Task: estimate the PBEsol+D3(BJ) result for Cs4Au6S5 (#157) (+3% (0001) biaxial strain) (remark: doubtful: it relaxed to a cell whose proportions differ from the given one's by over 8%).
Answer: effective mass of electrons 0.79 m₀

Task: estimate the DFT (LDA) result for ScAlO3 (#155).
Answer: effective mass of electrons 1.78 m₀

Q: What does rev-vdW-DF2 give for TiNiSi (#216)?
A: The effective mass of electrons is 0.86 m₀.

Task: estimate the DFT (PBE) result for ordered Y3Sc0.5Ga0.5N4 (#12) (remark: doubtful: the gap is so narrow that the bands may be inverted).
Answer: effective mass of electrons 0.20 m₀

Task: estimate the PBE+D3(BJ) result for ordered MoTe0.75S1.25 (#8) (-1% (100) biaxial strain).
Answer: effective mass of electrons 0.56 m₀

Task: estimate the DFT (PBE) result for ordered Mg0.4Cd0.2Zn0.4O (#160) (uniaxial strain ∥ [11-20]: +2%, transverse dimensions constant).
Answer: effective mass of electrons 0.21 m₀

Task: estimate the DFT (PBE) result for a 2D sheet of BiSbTe3.
Answer: effective mass of electrons 0.09 m₀

Task: estimate the DFT (PBEsol) result for KLaHf2O6 (#38) (pressure: 4 GPa).
Answer: effective mass of electrons 0.57 m₀